First-principles data

- Hf5ScN5 (space group C2/m): r2SCAN+rVV10 bulk modulus 245 GPa
- V2FeGe (space group P42/mmc), (201) surface: DFT (r2SCAN) work function 4.36 eV
- MgB12C2 (space group Imma): r2SCAN+rVV10 density 2.73 g/cm³, energy above competing phases -40 meV/atom, cohesive energy 6.39 eV/atom
- VTiO3(01-12) surface (space group R-3): DFT (r2SCAN) ionization energy 3.59 eV
- InGaBr3 (space group P21/c): r2SCAN+rVV10 density 4.36 g/cm³, energy above competing phases -11 meV/atom, cohesive energy 2.85 eV/atom
- Bi4As2Se3(0001) surface (space group P-3m1): band alignment in G0W0 (on r2SCAN's bands) ionisation energy by G0W0 at the most stable face 6.01 eV, electron affinity by G0W0 5.42 eV
- 2H-BaNiO3 (space group P63/mmc): r2SCAN+U density 6.13 g/cm³, energy above competing phases -69 meV/atom
- Ta4Nb7O28PF4 (space group Cmm2): hybrid DFT (HSE06) calculated band gap with spin-orbit coupling 3.36 eV, density 6.03 g/cm³, energy above competing phases 130 meV/atom